Relaxed structures from a DFT study of these cases:
- the reaction Ga(OCH3)* + F* + CH3OH(g) → Ga(OCH3)2* + HF(g) at a top Ga atom (originally bonded to 3 N and 3 F) on GaN(0001), with three F for every four top Ga atoms
- the reaction Ga(OCH3)* + F* + Si(CH3)3(OCH3)(g) → Ga(OCH3)2* + SiF(CH3)3(g) at a top Ga atom (originally bonded to 3 N and 3 F) on GaN(0001), with three F for every four top Ga atoms
- a top Ga atom (originally bonded to 3 N and 3 F) carrying 1 OCH3 (the surface has 1 F fewer) on GaN(0001), with three F for every four top Ga atoms
- a top Ga atom (originally bonded to 3 N and 3 F) carrying 2 OCH3 (the surface has 2 F fewer) on GaN(0001), with three F for every four top Ga atoms

They can include metastable forms and reference structures, such as a clean host or a free molecule. Learned potentials proposed many of the starting structures, and made any amorphous part.

A slab (C2F10Ga64H18N64O2), relaxed in r2SCAN+rVV10 with the first 76 atoms held:
160
Lattice="12.7081 0 0 -6.3541 11.0056 0 0 0 30" pbc="T T F"
H 1.577 0.924 6
H 4.777 0.924 6
H 7.931 0.924 6
H 11.131 0.924 6
H 0 3.655 6
H 6.354 3.655 6
H -1.6 6.427 6
H 1.6 6.427 6
H 4.754 6.427 6
H 7.954 6.427 6
H -3.177 9.158 6
H 3.177 9.158 6
N 1.592 0.915 7.02
N 4.763 0.915 7.02
N 7.946 0.915 7.02
N 11.117 0.915 7.02
N 0 3.672 7.02
N 3.177 3.668 6.953
N 6.354 3.672 7.02
N 9.531 3.668 6.953
N -1.585 6.418 7.02
N 1.586 6.418 7.02
N 4.769 6.418 7.02
N 7.94 6.418 7.02
N -3.177 9.175 7.02
N 0 9.171 6.953
N 3.177 9.175 7.02
N 6.354 9.171 6.953
Ga 0 1.834 7.64
Ga 6.354 1.834 7.64
Ga 3.177 1.913 7.603
Ga 9.531 1.913 7.603
Ga -1.657 4.546 7.603
Ga 1.657 4.546 7.603
Ga 4.697 4.546 7.603
Ga 8.011 4.546 7.603
Ga -3.177 7.337 7.64
Ga 3.177 7.337 7.64
Ga 0 7.416 7.603
Ga 6.354 7.416 7.603
Ga -4.834 10.049 7.603
Ga -1.52 10.049 7.603
Ga 1.52 10.049 7.603
Ga 4.834 10.049 7.603
N 0 1.834 9.559
N 3.177 1.834 9.559
N 6.354 1.834 9.559
N 9.531 1.834 9.559
N -1.589 4.586 9.559
N 1.589 4.586 9.559
N 4.766 4.586 9.559
N 7.943 4.586 9.559
N -3.177 7.337 9.559
N 0 7.337 9.559
N 3.177 7.337 9.559
N 6.354 7.337 9.559
N -4.766 10.088 9.559
N -1.589 10.088 9.559
N 1.589 10.088 9.559
N 4.766 10.088 9.559
Ga 1.589 0.917 10.197
Ga 4.766 0.917 10.197
Ga 7.943 0.917 10.197
Ga 11.12 0.917 10.197
Ga 0 3.668 10.197
Ga 3.177 3.668 10.197
Ga 6.354 3.668 10.197
Ga 9.531 3.668 10.197
Ga -1.589 6.42 10.197
Ga 1.588 6.42 10.197
Ga 4.765 6.42 10.197
Ga 7.943 6.42 10.197
Ga -3.177 9.171 10.197
Ga 0 9.171 10.197
Ga 3.177 9.171 10.197
Ga 6.354 9.171 10.197
N 7.943 0.92 12.124
N 11.135 0.938 12.119
N 6.37 3.647 12.148
N 9.532 3.708 12.138
N -1.602 6.426 12.146
N 1.587 6.415 12.123
N 4.771 6.409 12.124
N -3.178 9.162 12.125
N 0.015 9.17 12.113
N 3.177 9.174 12.093
N 6.334 9.152 12.118
N 1.591 0.923 12.174
N 4.765 0.922 12.176
N 3.167 3.644 12.185
N 0.003 3.667 12.171
N 7.93 6.431 12.165
Ga 9.535 1.861 12.724
Ga 3.181 7.351 12.732
Ga -4.79 10.062 12.741
Ga 4.751 10.096 12.734
Ga -0.006 1.831 12.842
Ga 6.376 1.816 12.828
Ga -1.583 4.6 12.821
Ga 1.582 4.607 12.812
Ga 4.781 4.577 12.755
Ga 7.937 4.598 12.819
Ga -3.186 7.342 12.818
Ga -0.001 7.345 12.768
Ga 6.332 7.341 12.827
Ga -1.572 10.062 12.754
Ga 1.606 10.082 12.76
Ga 3.178 1.809 12.869
N 9.54 1.908 14.622
N 3.194 7.384 14.613
N -4.83 9.992 14.643
N 4.714 10.121 14.622
N 4.803 4.566 14.684
N 0.002 7.35 14.682
N -1.548 9.997 14.666
N 1.639 10.081 14.67
N -0.023 1.812 14.825
N 6.418 1.779 14.802
N -1.57 4.619 14.791
N 7.924 4.611 14.788
N 1.594 4.651 14.802
N 6.287 7.341 14.805
N -3.195 7.364 14.79
N 3.186 1.791 14.994
Ga 8.082 0.858 15.334
Ga 11.012 0.876 15.326
Ga 3.202 3.735 15.271
Ga 4.659 6.415 15.345
Ga -3.193 9.235 15.282
Ga 1.504 0.731 15.445
Ga 4.884 0.747 15.434
Ga 6.358 3.635 15.383
Ga 0.01 3.673 15.419
Ga 9.532 3.692 15.351
Ga -1.569 6.472 15.374
Ga 7.907 6.456 15.413
Ga 1.645 6.574 15.361
Ga 0.116 9.176 15.395
Ga 3.2 9.16 15.448
Ga 6.204 9.218 15.39
O 9.541 0.243 16.655
F 3.472 5.693 16.684
O 1.584 8.183 16.654
F 4.64 8.552 16.696
F -3.254 10.501 16.712
F -6.166 10.791 16.691
F -0.223 10.798 16.718
F 5.891 3.439 17.088
F 9.511 3.364 17.094
F -1.347 6.82 17.105
F 0.318 3.538 17.159
F 7.825 6.684 17.162
C 9.597 0.401 18.094
C 1.565 8.048 18.095
H 9.851 1.432 18.336
H 0.701 7.449 18.385
H 2.488 7.569 18.416
H 8.62 0.164 18.513
H 1.488 9.038 18.541
H 3.994 10.721 18.486

A slab (C2F10Ga64H18N64O2), relaxed in r2SCAN+rVV10 with the first 76 atoms held:
160
Lattice="12.7081 0 0 -6.3541 11.0056 0 0 0 30" pbc="T T F"
H 1.577 0.924 6
H 4.777 0.924 6
H 7.931 0.924 6
H 11.131 0.924 6
H 0 3.655 6
H 6.354 3.655 6
H -1.6 6.427 6
H 1.6 6.427 6
H 4.754 6.427 6
H 7.954 6.427 6
H -3.177 9.158 6
H 3.177 9.158 6
N 1.592 0.915 7.02
N 4.763 0.915 7.02
N 7.946 0.915 7.02
N 11.117 0.915 7.02
N 0 3.672 7.02
N 3.177 3.668 6.953
N 6.354 3.672 7.02
N 9.531 3.668 6.953
N -1.585 6.418 7.02
N 1.586 6.418 7.02
N 4.769 6.418 7.02
N 7.94 6.418 7.02
N -3.177 9.175 7.02
N 0 9.171 6.953
N 3.177 9.175 7.02
N 6.354 9.171 6.953
Ga 0 1.834 7.64
Ga 6.354 1.834 7.64
Ga 3.177 1.913 7.603
Ga 9.531 1.913 7.603
Ga -1.657 4.546 7.603
Ga 1.657 4.546 7.603
Ga 4.697 4.546 7.603
Ga 8.011 4.546 7.603
Ga -3.177 7.337 7.64
Ga 3.177 7.337 7.64
Ga 0 7.416 7.603
Ga 6.354 7.416 7.603
Ga -4.834 10.049 7.603
Ga -1.52 10.049 7.603
Ga 1.52 10.049 7.603
Ga 4.834 10.049 7.603
N 0 1.834 9.559
N 3.177 1.834 9.559
N 6.354 1.834 9.559
N 9.531 1.834 9.559
N -1.589 4.586 9.559
N 1.589 4.586 9.559
N 4.766 4.586 9.559
N 7.943 4.586 9.559
N -3.177 7.337 9.559
N 0 7.337 9.559
N 3.177 7.337 9.559
N 6.354 7.337 9.559
N -4.766 10.088 9.559
N -1.589 10.088 9.559
N 1.589 10.088 9.559
N 4.766 10.088 9.559
Ga 1.589 0.917 10.197
Ga 4.766 0.917 10.197
Ga 7.943 0.917 10.197
Ga 11.12 0.917 10.197
Ga 0 3.668 10.197
Ga 3.177 3.668 10.197
Ga 6.354 3.668 10.197
Ga 9.531 3.668 10.197
Ga -1.589 6.42 10.197
Ga 1.588 6.42 10.197
Ga 4.765 6.42 10.197
Ga 7.943 6.42 10.197
Ga -3.177 9.171 10.197
Ga 0 9.171 10.197
Ga 3.177 9.171 10.197
Ga 6.354 9.171 10.197
N 7.941 0.919 12.124
N 11.133 0.938 12.119
N 6.37 3.646 12.147
N 9.532 3.707 12.139
N -1.603 6.425 12.145
N 1.588 6.416 12.123
N 4.771 6.41 12.125
N -3.177 9.162 12.125
N 0.016 9.17 12.111
N 3.179 9.173 12.093
N 6.337 9.153 12.12
N 1.59 0.924 12.176
N 4.763 0.923 12.176
N 3.166 3.644 12.184
N 0.003 3.668 12.17
N 7.931 6.431 12.165
Ga 9.533 1.86 12.725
Ga 3.181 7.352 12.735
Ga -4.787 10.062 12.745
Ga 4.753 10.096 12.734
Ga -0.008 1.833 12.839
Ga 6.373 1.815 12.829
Ga -1.585 4.6 12.821
Ga 1.583 4.608 12.812
Ga 4.781 4.576 12.753
Ga 7.937 4.597 12.82
Ga -3.186 7.343 12.818
Ga -0.002 7.344 12.764
Ga 6.333 7.341 12.827
Ga -1.569 10.062 12.752
Ga 1.607 10.081 12.758
Ga 3.178 1.811 12.872
N 9.532 1.905 14.623
N 3.194 7.386 14.619
N -4.821 9.995 14.65
N 4.722 10.122 14.621
N 4.804 4.566 14.68
N -0.001 7.347 14.677
N -1.542 9.996 14.663
N 1.642 10.077 14.666
N -0.031 1.816 14.821
N 6.412 1.778 14.803
N -1.574 4.616 14.791
N 7.923 4.609 14.789
N 1.593 4.653 14.799
N 6.289 7.342 14.807
N -3.195 7.364 14.789
N 3.181 1.795 14.997
Ga 8.072 0.853 15.334
Ga 11.007 0.877 15.323
Ga 3.203 3.744 15.28
Ga 4.66 6.414 15.342
Ga -3.184 9.234 15.287
Ga 1.495 0.741 15.436
Ga 4.876 0.742 15.44
Ga 6.356 3.633 15.383
Ga 0.01 3.676 15.417
Ga 9.53 3.688 15.353
Ga -1.571 6.471 15.37
Ga 7.908 6.455 15.413
Ga 1.64 6.576 15.359
Ga 0.12 9.172 15.392
Ga 6.21 9.219 15.392
Ga 3.205 9.168 15.451
O 9.541 0.225 16.649
F 3.475 5.669 16.681
O 1.566 8.181 16.655
F 4.644 8.558 16.699
F -3.198 10.487 16.721
F -6.153 10.8 16.693
F -0.204 10.8 16.713
F 9.514 3.348 17.094
F 5.883 3.444 17.086
F -1.348 6.813 17.102
F 0.331 3.539 17.155
F 7.829 6.676 17.163
C 9.593 0.365 18.09
C 1.516 8.047 18.096
H 9.805 1.402 18.347
H 0.684 7.397 18.367
H 2.459 7.628 18.444
H 8.627 0.08 18.506
H 1.36 9.032 18.535
H 4.017 10.709 18.472

A slab (C2F10Ga64H18N64O2), relaxed in r2SCAN+rVV10 with the first 76 atoms held:
160
Lattice="12.7081 0 0 -6.3541 11.0056 0 0 0 30" pbc="T T F"
H 1.577 0.924 6
H 4.777 0.924 6
H 7.931 0.924 6
H 11.131 0.924 6
H 0 3.655 6
H 6.354 3.655 6
H -1.6 6.427 6
H 1.6 6.427 6
H 4.754 6.427 6
H 7.954 6.427 6
H -3.177 9.158 6
H 3.177 9.158 6
N 1.592 0.915 7.02
N 4.763 0.915 7.02
N 7.946 0.915 7.02
N 11.117 0.915 7.02
N 0 3.672 7.02
N 3.177 3.668 6.953
N 6.354 3.672 7.02
N 9.531 3.668 6.953
N -1.585 6.418 7.02
N 1.586 6.418 7.02
N 4.769 6.418 7.02
N 7.94 6.418 7.02
N -3.177 9.175 7.02
N 0 9.171 6.953
N 3.177 9.175 7.02
N 6.354 9.171 6.953
Ga 0 1.834 7.64
Ga 6.354 1.834 7.64
Ga 3.177 1.913 7.603
Ga 9.531 1.913 7.603
Ga -1.657 4.546 7.603
Ga 1.657 4.546 7.603
Ga 4.697 4.546 7.603
Ga 8.011 4.546 7.603
Ga -3.177 7.337 7.64
Ga 3.177 7.337 7.64
Ga 0 7.416 7.603
Ga 6.354 7.416 7.603
Ga -4.834 10.049 7.603
Ga -1.52 10.049 7.603
Ga 1.52 10.049 7.603
Ga 4.834 10.049 7.603
N 0 1.834 9.559
N 3.177 1.834 9.559
N 6.354 1.834 9.559
N 9.531 1.834 9.559
N -1.589 4.586 9.559
N 1.589 4.586 9.559
N 4.766 4.586 9.559
N 7.943 4.586 9.559
N -3.177 7.337 9.559
N 0 7.337 9.559
N 3.177 7.337 9.559
N 6.354 7.337 9.559
N -4.766 10.088 9.559
N -1.589 10.088 9.559
N 1.589 10.088 9.559
N 4.766 10.088 9.559
Ga 1.589 0.917 10.197
Ga 4.766 0.917 10.197
Ga 7.943 0.917 10.197
Ga 11.12 0.917 10.197
Ga 0 3.668 10.197
Ga 3.177 3.668 10.197
Ga 6.354 3.668 10.197
Ga 9.531 3.668 10.197
Ga -1.589 6.42 10.197
Ga 1.588 6.42 10.197
Ga 4.765 6.42 10.197
Ga 7.943 6.42 10.197
Ga -3.177 9.171 10.197
Ga 0 9.171 10.197
Ga 3.177 9.171 10.197
Ga 6.354 9.171 10.197
N 1.614 0.913 12.147
N 4.785 0.901 12.138
N 7.94 0.919 12.094
N 11.136 0.921 12.106
N 6.339 3.679 12.12
N 9.508 3.674 12.128
N -1.615 6.398 12.134
N 4.754 6.454 12.137
N 0.002 9.158 12.12
N 3.178 9.186 12.124
N 0.006 3.676 12.18
N 3.152 3.665 12.178
N 1.602 6.397 12.166
N 7.933 6.429 12.156
N -3.171 9.162 12.161
N 6.374 9.176 12.151
Ga 9.529 1.822 12.724
Ga 4.753 4.614 12.742
Ga -0.015 7.319 12.735
Ga 0.01 1.815 12.776
Ga 3.213 1.816 12.806
Ga 6.378 1.839 12.752
Ga -1.619 4.564 12.8
Ga 7.92 4.59 12.789
Ga -3.182 7.329 12.824
Ga 6.346 7.35 12.82
Ga 3.167 7.375 12.803
Ga -4.751 10.091 12.826
Ga -1.569 10.068 12.8
Ga 1.581 10.107 12.752
Ga 4.776 10.1 12.765
Ga 1.581 4.584 12.888
N 9.523 1.799 14.603
N -0.05 7.295 14.631
N 0.019 1.767 14.69
N 6.425 1.866 14.655
N 7.879 4.586 14.744
N 4.748 4.661 14.655
N 1.554 10.139 14.656
N 4.786 10.114 14.685
N 3.289 1.782 14.771
N -1.678 4.524 14.76
N -3.183 7.313 14.789
N 3.152 7.447 14.751
N 6.33 7.357 14.791
N -1.531 10.039 14.76
N -4.731 10.097 14.803
N 1.575 4.579 15.064
Ga 4.962 0.87 15.349
Ga 9.41 3.548 15.329
Ga 6.271 3.642 15.295
Ga -1.588 6.368 15.342
Ga 0.094 9.113 15.331
Ga 3.14 9.339 15.348
Ga 1.632 0.945 15.373
Ga 11.043 0.942 15.362
Ga -0.136 3.541 15.413
Ga 3.311 3.614 15.393
Ga 7.916 6.411 15.4
Ga 4.707 6.465 15.358
Ga 1.552 6.58 15.43
Ga -3.14 9.158 15.404
Ga 6.344 9.208 15.376
Ga 7.977 0.937 15.478
O 9.532 -0.001 16.641
F 6.323 0.292 16.703
F -1.386 2.605 16.68
F 8.262 2.692 16.688
F 4.86 3.065 16.652
O 1.283 8.174 16.703
F 1.612 1.698 17.004
F -1.003 6.1 17.019
F 4.119 6.135 17.021
F 7.89 6.185 17.149
F 6.041 9.41 17.115
F -2.913 9.262 17.153
C 9.608 0.062 18.086
C 1.084 8.12 18.137
H 9.773 1.098 18.38
H 0.301 7.4 18.371
H 4.08 10.444 18.425
H 0.783 9.107 18.485
H 2.313 10.721 18.511
H 2.025 7.829 18.606
